{"compound": "rhombohedral Sr₃LaNb₃O₁₂(0001) slab", "space_group": "R3", "method": "r2SCAN+rVV10", "surface formation energy [J/m^2]": 0.95}
{"compound": "monoclinic ScP₃O₉(201̄) slab", "space_group": "Cc", "method": "r²SCAN", "remark": "may be polar", "surface formation energy [J/m^2]": 1.29}
{"compound": "monoclinic PtAu₂Sn₄(101̄) slab", "space_group": "C2/m", "method": "r2SCAN+rVV10", "surface formation energy [J/m^2]": 1.00}
{"compound": "monoclinic PbSe₃(101̄) slab", "space_group": "P2₁/m", "method": "r2SCAN+rVV10", "surface formation energy [J/m^2]": 0.26}
{"compound": "rhombohedral Fe₃Co₄Si(011̄5) slab", "space_group": "R3̄m", "method": "r²SCAN", "surface formation energy [J/m^2]": 2.64}
{"compound": "rhombohedral Mg₃In₂Se₆(011̄2) slab", "space_group": "R3", "method": "r2SCAN+rVV10", "surface formation energy [J/m^2]": 0.63}
{"compound": "SrAlSi", "space_group": "P-6m2", "system": "(10-11) surface", "method": "r²SCAN", "surface formation energy [J/m^2]": 0.74}
{"compound": "triclinic CsSb₂S₄(102̄) slab", "space_group": "P1̄", "method": "r2SCAN+rVV10", "surface formation energy [J/m^2]": 0.33}
{"compound": "rhombohedral Li₆Mg(43̄1̄1) slab", "space_group": "R3̄", "method": "r²SCAN", "surface formation energy [J/m^2]": 0.56}
{"compound": "orthorhombic BaIn₂Te₄(021) slab", "space_group": "Cccm", "method": "r²SCAN", "remark": "may be polar", "surface formation energy [J/m^2]": 0.34}
{"compound": "hexagonal TaFeB(112̄1) slab", "space_group": "P6̄2m", "method": "r²SCAN", "surface formation energy [J/m^2]": 3.28}
{"compound": "tetragonal Fe₅AlSi₄(105) slab", "space_group": "P4/mmm", "system": "no spin", "method": "r²SCAN", "surface formation energy [J/m^2]": 2.32}